SiMe3Cl adsorbed on α-cristobalite SiO2(101) with 2.4 OSiMe3 and 2.4 OH per nm² (non-dissociative adsorption, θ = 0.61 nm⁻²) was studied in r²SCAN+rVV10 (remark: one of several forms of this termination), where its shortest nonbonded distance from adsorbate Cl to surface H equals 2.81 Å and its largest change in Si-Cl bond length on adsorption equals 0.014 Å.